formula  case  method  remark  isotropic part of the nitrogen-14 hyperfine tensor [MHz]  axial part b of the ¹⁴N hyperfine interaction (A∥ = a_iso + 2b) [MHz]  ¹⁴N NQCC [MHz]  net spin within the atom's Voronoi cell [electrons]
hexagonal GaN  pair made of a N monovacancy and a Mn substitutional on Ga, charge -1, spin 2, about C1 symmetry, nucleus: N with 4 Ga at 1.92 to 1.96 Å, 3.64 Å from the atom with the most spin  PBEsol on HSE06 geometries  may be spin-contaminated  -2.80  -0.11  -0.19  -0.012